Calculated properties

Formula & Space group & Case & Theory & Remark & Result & measured \\
\hline
Mg2TaS3 & P-3m1, trigonal & - & DFT-r2SCAN & - & ρ_calc 5.442 g/cm3; mean nearest-neighbour distance 2.548 Å; lattice constant a 3.477 Å; c lattice constant 9.494 Å; average distance from the S site to its 6 nearest neighbors 2.556 Å & - \\
Ge13C3 & R3m, rhombohedral & - & DFT-r2SCAN & - & ρ_calc 5.458 g/cm3; mean nearest-neighbour distance 2.208 Å; lattice constant a 3.744 Å; c lattice constant 73.68 Å; average distance from the C site to its 4 nearest neighbors 2.173 Å & - \\
NaO & P63/mmc & - & DFT-PBEsol & - & ρ_calc 2.610 g/cm3; mean nearest-neighbour distance 1.970 Å; lattice constant a 3.705 Å; c lattice constant 8.345 Å; average distance from the Na site to its 6 nearest neighbors 2.392 Å & NaO (hexagonal, P-62m): density 2.6 g/cm³ \\
TiNi2Sb & Fm-3m, cubic & - & DFT-PBEsol & - & ρ_calc 8.617 g/cm3; mean nearest-neighbour distance 2.619 Å; lattice constant a 6.048 Å; average distance from the Ti site to its 8 nearest neighbors 2.619 Å & - \\
SrAuAl & Pnma & - & DFT-r2SCAN & - & ρ_calc 7.315 g/cm3; mean nearest-neighbour distance 2.840 Å; lattice constant a 7.637 Å; unit cell dimension b 4.703 Å; c lattice constant 7.876 Å; average distance from the Sr site to its 16 nearest neighbors 3.497 Å & - \\
Na2WBr6 & Fm-3m & - & DFT-r2SCAN & - & ρ_calc 4.404 g/cm3; mean nearest-neighbour distance 2.759 Å; lattice constant a 10.23 Å; average distance from the Na site to its 12 nearest neighbors 3.616 Å & - \\
Mg4SiGeO8 & F-43m, cubic & under biaxial strain of -0.75% in the (001) plane & DFT-HSE06 & - & ρ_calc 4.032 g/cm3; mean nearest-neighbour distance 1.804 Å; shortest Si–neighbor distance in the first coordination shell 1.668 Å; longest center-to-vertex distance in the Si coordination polyhedron 1.668 Å; strain component in the direction normal to (001) 0.563 % & - \\
AuZnI3 & C2/m & - & r²SCAN+rVV10 & doubtful: the cell's symmetry or starting geometry may have kept it from a lower structure & ρ_calc 6.024 g/cm3; mean nearest-neighbour distance 2.591 Å; lattice constant a 14.62 Å; unit cell dimension b 10.80 Å; c lattice constant 4.649 Å; β angle of the conventional unit cell 105.1 ° & - \\
CoCu7 & P2/m & - & DFT-PBEsol & - & ρ_calc 9.329 g/cm3; mean nearest-neighbour distance 2.488 Å; lattice constant a 4.375 Å; unit cell dimension b 2.488 Å; c lattice constant 8.364 Å; β angle of the conventional unit cell 99.92 ° & - \\
trimanganese silicide & P63/mmc, hexagonal & - & DFT-PBEsol & not the ground state & ρ_calc 7.323 g/cm3; mean nearest-neighbour distance 2.470 Å; lattice constant a 4.998 Å; c lattice constant 4.043 Å; average distance from the Si site to its 12 nearest neighbors 2.498 Å & Mn3Si (low temperature form, Fm-3m): density 6.71 g/cm³ (pycnometry) \\
ScAlPAs & I41md, tetragonal & - & DFT-r2SCAN & - & ρ_calc 3.956 g/cm3; mean nearest-neighbour distance 2.507 Å; lattice constant a 5.362 Å; c lattice constant 10.38 Å; average distance from the Sc site to its 5 nearest neighbors 2.671 Å & - \\
TlSnBi & I4mm & - & DFT-PBEsol & - & ρ_calc 10.14 g/cm3; mean nearest-neighbour distance 3.275 Å; lattice constant a 3.754 Å; c lattice constant 12.36 Å; average distance from the Tl site to its 12 nearest neighbors 3.545 Å & - \\
NaBe2Zn2P3 & R3m, rhombohedral & 50% unlike-species pairs, R3m ordering & DFT-HSE06 & - & ρ_calc 3.280 g/cm3; mean nearest-neighbour distance 2.324 Å; lattice constant a 3.883 Å; c lattice constant 61.56 Å & - \\
AlIrLi2 & I4/mmm, tetragonal & - & DFT-r2SCAN & - & ρ_calc 7.079 g/cm3; mean nearest-neighbour distance 2.527 Å; lattice constant a 3.574 Å; c lattice constant 8.562 Å; average distance from the Al site to its 12 nearest neighbors 2.701 Å & - \\
Co3Ni3Sn2 & Pm, monoclinic & - & DFT-PBEsol & - & ρ_calc 9.857 g/cm3; mean nearest-neighbour distance 2.494 Å; lattice constant a 4.513 Å; unit cell dimension b 4.197 Å; c lattice constant 5.250 Å; β angle of the conventional unit cell 90.09 ° & - \\
ErPt2Zn3 & P6/mmm & - & DFT-PBEsol & - & ρ_calc 12.40 g/cm3; mean nearest-neighbour distance 2.668 Å; lattice constant a 5.262 Å; c lattice constant 4.206 Å; average distance from the Er site to its 18 nearest neighbors 3.258 Å & - \\
Ti6Co4Si3Ge3 & Amm2, orthorhombic & - & DFT-r2SCAN & - & ρ_calc 6.175 g/cm3; mean nearest-neighbour distance 2.374 Å; lattice constant a 12.31 Å; unit cell dimension b 3.708 Å; c lattice constant 9.721 Å; mean radius of the first coordination shell around the titanium site 2.934 Å & - \\
V5Pd & P4/mmm, tetragonal & - & DFT-r2SCAN & - & ρ_calc 7.375 g/cm3; mean nearest-neighbour distance 2.563 Å; lattice constant a 3.001 Å; c lattice constant 9.031 Å; average distance from the V site to its 14 nearest neighbors 2.764 Å & - \\
YCuO3 & R-3c, rhombohedral & - & DFT-PBEsol & - & ρ_calc 6.346 g/cm3; mean nearest-neighbour distance 1.993 Å; lattice constant a 5.415 Å; c lattice constant 12.40 Å; average distance from the Y site to its 3 nearest neighbors 2.232 Å & - \\
Cd2Hg3Se5 & I-4m2, tetragonal & - & DFT-r2SCAN & - & ρ_calc 6.930 g/cm3; mean nearest-neighbour distance 2.666 Å; lattice constant a 4.362 Å; c lattice constant 30.77 Å; average distance from the Hg site to its 4 nearest neighbors 2.677 Å & - \\
ScSb2 & P4/nmm & - & DFT-PBEsol & - & ρ_calc 6.646 g/cm3; mean nearest-neighbour distance 2.985 Å; lattice constant a 4.080 Å; c lattice constant 8.662 Å; average distance from the Sc site to its 9 nearest neighbors 3.064 Å & - \\
SnTi2Se6 & C2/m, monoclinic & - & r²SCAN+D3(BJ) & - & ρ_calc 5.268 g/cm3; mean nearest-neighbour distance 2.558 Å; lattice constant a 16.35 Å; unit cell dimension b 3.652 Å; c lattice constant 7.524 Å; β angle of the conventional unit cell 105.0 ° & - \\
Hf3Si5Ge & C2, monoclinic & - & DFT-r2SCAN & - & ρ_calc 8.486 g/cm3; mean nearest-neighbour distance 2.664 Å; lattice constant a 4.960 Å; unit cell dimension b 8.614 Å; c lattice constant 6.856 Å; β angle of the conventional unit cell 90.04 ° & - \\
Hf2GaN & R3m & - & DFT-r2SCAN & - & ρ_calc 11.93 g/cm3; mean nearest-neighbour distance 2.389 Å; lattice constant a 3.185 Å; c lattice constant 20.95 Å; average distance from the Ga site to its 12 nearest neighbors 3.035 Å & - \\